When IrInSb (F-43m) is calculated with r2SCAN, the heat of formation is -0.27 eV/atom. We ran HSE06 on AuCs2F8I (Immm) and found that its calculated minimum direct energy gap is 3.32 eV. We ran r2SCAN on LaO4SrTi (C2/m) and found that its max. atomic moment is 0.58 μ_B. We ran r2SCAN on AlS4V2 (I41md) and found that its crystal density is 3.37 g cm⁻³, its energy above the convex hull of competing phases is 1 meV per atom and its cohesive energy per atom is 4.82 eV/atom. We ran HSE06 on O4Tl2W (P-3m1) and found that its total magnetic moment per atom is 0.00 μB per atom. When Mn3TeO6 (R-3) is calculated with r2SCAN+U, the heat of formation is -1.80 eV/atom. We ran GLLB-SC on BiNa3O6Zn2 (C2/m) and found that its calculated GLLB-SC direct–fundamental gap difference is 0.07 eV. We ran r2SCAN on FeNi2Sn2 (P3m1) and found that its max. atomic moment is 2.97 μ_B, its magnetization is 0.00 T, its magnitude of the spin polarisation of the Fermi-level density of states is 0.0 % and its ferromagnetic stabilization energy relative to the lowest competing magnetic order is -47 meV per magnetic atom. When AuLaPt (P4/nmm) is calculated with r2SCAN+rVV10, the mean atomic volume is 22.3 Å3/atom. We ran r2SCAN on La2S5Zr (Pbam) (remark: the crystal is unstable) and found that its energy to release solid elemental sulfur is 1.77 eV per S atom. When CaZn (Pm-3m) is calculated with r2SCAN+rVV10, the heat of formation is -0.22 eV/atom. When Fe3MoSi6 (P-4c2) is calculated with r2SCAN, the crystal density is 5.58 g cm⁻³, the cohesive energy per atom is 4.87 eV/atom and the total DOS at the Fermi energy is 0.36 per eV per atom. We ran BEEF-vdW on LiPdF3 (R3c) and found that its crystal density is 4.36 g cm⁻³. We ran r2SCAN+rVV10 on AsO3Sc (R-3) and found that its heat of formation is -2.56 eV/atom. We ran PBE on B4Dy2OsRe (Pmn21) (remark: 4f moments left out) and found that its total magnetic moment per atom is 0.00 μB per atom. When NaNi2O4 (R-3m) is calculated with r2SCAN+U, the total magnetic moment per atom is 0.00 μB per atom. When Ba15Ni2P2 (Immm) is calculated with r2SCAN, the crystal density is 3.56 g cm⁻³, the cohesive energy per atom is 2.67 eV/atom and the total DOS at the Fermi energy is 0.86 per eV per atom. We ran r2SCAN+D4 on ZrNb2I6 (P-1) and found that its crystal density is 5.57 g cm⁻³. We ran HSE06 on La2NbO6Tl (C2/m) and found that its calculated energy band gap is 4.38 eV. We ran r2SCAN+U on Tl4Ti3F13 (C2) and found that its total magnetic moment per atom is 0.15 μB per atom. When Ge3Sb2As2Te3 (P1) is calculated with vdW-DF3-opt2, the crystal density is 6.13 g cm⁻³ and the energy above the convex hull of competing phases is 45 meV per atom. We ran PBE on Sr3(AsO4)2 (R-3m) and found that its crystal density is 4.78 g cm⁻³ and its cohesive energy per atom is 5.02 eV/atom. We ran G0W0 from r2SCAN, before the exciton on Ca(SH)Br (P63mc) and found that its calculated E_g (G0W0, no excitonic correction) is 6.75 eV. When CoMnVO4 (Imma) is calculated with r2SCAN+U, the crystal density is 4.99 g cm⁻³ and the energy above the convex hull of competing phases is 58 meV per atom.